Calculated properties

We ran r2SCAN+rVV10 on Tl3GeTe3 [R-3] and found that its enthalpy of formation is -0.26 eV atom⁻¹.
We ran DFT (r2SCAN) on PaV2O6 [P-31m] and found that its enthalpy of formation is -3.11 eV atom⁻¹.
We ran r2SCAN+U on K3Co4O8 [P4mm] and found that its enthalpy of formation is -1.27 eV atom⁻¹.
When NbNS4 [P-1] is calculated with r2SCAN+rVV10, the enthalpy of formation is -0.61 eV atom⁻¹.
We ran hybrid DFT (HSE06) on Na₂CoP₂O₇ [C2/c] and found that its enthalpy of formation is -2.22 eV atom⁻¹.
We ran hybrid DFT (HSE06) on K₃YF₆ [Fm3̄m] and found that its enthalpy of formation is -3.39 eV atom⁻¹.
When TlV₂O₅ [Cc] is calculated with DFT (r2SCAN), the enthalpy of formation is -2.28 eV atom⁻¹.
When ordered LiGa₀.₅Al₀.₅O₂ [C222₁] is calculated with DFT (r2SCAN), the enthalpy of formation is -2.58 eV atom⁻¹.
When Ti₃S₂Br₆ [P3̄m1] (no spin) is calculated with r2SCAN+rVV10, the enthalpy of formation is -1.43 eV atom⁻¹.
We ran DFT (r2SCAN) on Ca₂MnSb₂ [P4₂/mcm] and found that its enthalpy of formation is -0.95 eV atom⁻¹.
When 4H diamond (C) is calculated with r2SCAN+D3, the enthalpy of formation is 0.11 eV atom⁻¹. In the lab, C (diamond, Fd-3m) shows a formation enthalpy of 1.88 kJ/mol (298 K).
We ran r2SCAN+rVV10 on Th₂CF₂ [R3̄m] and found that its enthalpy of formation is -2.40 eV atom⁻¹.
When HfPt₄Cu [P4/mmm] is calculated with DFT-PBE, the enthalpy of formation is -0.76 eV atom⁻¹.
When InAlSiSe4 [I-4] is calculated with DFT (r2SCAN), the enthalpy of formation is -0.68 eV atom⁻¹.
We ran DFT-PBEsol on AgIO₃ [Pna2₁] and found that its enthalpy of formation is -0.28 eV atom⁻¹. When AgIO3 (Pca21) is measured, the formation enthalpy is -171.1 kJ/mol, or -0.3547 eV/atom (298 K).
We ran r2SCAN+rVV10 on AcPtSb [P63mc] and found that its enthalpy of formation is -1.25 eV atom⁻¹.
We ran r2SCANh on LiBO₂ [P2₁] and found that its enthalpy of formation is -2.56 eV atom⁻¹. When LiBO2 (P21/c) is measured, the formation enthalpy is -246.7 kcal/mol (298 K).
When MgIn2Zr2S8 [Imm2] is calculated with DFT (r2SCAN), the enthalpy of formation is -1.34 eV atom⁻¹.
When Cr2SbO3(BO3) [R3] is calculated with DFT (r2SCAN), the enthalpy of formation is -2.17 eV atom⁻¹.
When A15 V3Ir [Pm-3n] is calculated with DFT (r2SCAN), the enthalpy of formation is -0.56 eV atom⁻¹.
When rhombohedral LaAlO3 [R-3c] is calculated with DFT (r2SCAN), the enthalpy of formation is -3.62 eV atom⁻¹. Measurements on it find a formation enthalpy of -3588 kJ/mol for La2Al2O6 (298 K).
When Cs₂AgTaS₄ [Fddd] is calculated with DFT-PBE, the enthalpy of formation is -1.11 eV atom⁻¹.
When HfIrGe [Pnma] is calculated with DFT (r2SCAN), the enthalpy of formation is -0.90 eV atom⁻¹.
We ran DFT (r2SCAN) on CsPb [C2/c] and found that its enthalpy of formation is -0.40 eV atom⁻¹.
When Li [P6₃/mmc] is calculated with DFT (r2SCAN), the enthalpy of formation is 0.09 eV atom⁻¹.
When Sc₂Si₃ [Pmma] (no spin) is calculated with DFT (r2SCAN), the enthalpy of formation is -0.62 eV atom⁻¹.
We ran r2SCAN+rVV10 on KLa2GaS5 [I4/mcm] and found that its enthalpy of formation is -1.92 eV atom⁻¹.
We ran DFT (r2SCAN) on Sc₂W₃O₁₂ [P622] and found that its enthalpy of formation is -2.67 eV atom⁻¹. As measured, Sc2W3O12 (Pbcn) has a formation enthalpy of -4657 kJ/mol, or -2.839 eV/atom.
We ran r2SCAN+rVV10 on NaCuHfSe₃ [Cmcm] and found that its enthalpy of formation is -1.21 eV atom⁻¹.
We ran r2SCAN+U on CuFeF6 [P21/c] and found that its enthalpy of formation is -2.11 eV atom⁻¹.
When NaGd5S8 [I-4] is calculated with DFT-PBE, the enthalpy of formation is -2.01 eV atom⁻¹.
We ran DFT-PBE on ZrBH [P63/mmc] and found that its enthalpy of formation is -0.78 eV atom⁻¹.